## monoclinic La₈N₄S₃Se₃ [Pm], -2.25% (001) biaxial strain, out-of-plane dimension fixed
HSE06@PBE results
computed band gap: 1.79 eV

## hexagonal CdS [P6₃mc], at 3 gigapascals
PBE0@PBE results
computed band gap: 2.75 eV
experiment: CdS (phase not stated) at ambient pressure: band gap 2.42 eV (direct, bulk)

## orthorhombic ordered CsCl₀.₂₅Br₀.₇₅ [Cmmm]
DFT (PBE) results
mean electron mass: 0.33 m_e

## tetragonal Hf₃ZrC₂N₂ [P4mm], at the lattice parameters of Hf₃TiC₂N₂
DFT (PBE) results
density of states within about 0.2 eV of the Fermi level: 0.197 states/eV per atom

## body-centered cubic Ag
PBEsol+SOC results
remark: doubtful
density of states within about 0.2 eV of the Fermi level: 0.299 states/eV per atom

## zinc-blende HgSe
DFT (PBEsol) results
longitudinal speed of sound in a polycrystal: 2.974 km/s
transverse speed of sound in a polycrystal: 1.344 km/s
elastic Debye temperature: 146.8 K
experiment: Debye temperature 151 K (zincblende, from elastic constants, low-temperature limit)

## tetragonal HfNbC₂ [P4/mmm]
AM05 results
elastic constant C13: 108.2 GPa
elastic constant C33: 673.4 GPa
elastic constant C44: 185.3 GPa
Poisson's ratio (Hill average): 0.202
longitudinal speed of sound in a polycrystal: 7.360 km/s
transverse speed of sound in a polycrystal: 4.499 km/s

## Au4N3Cl3 [C2]
r2SCAN meta-GGA results
volume: 18.6 Å³/atom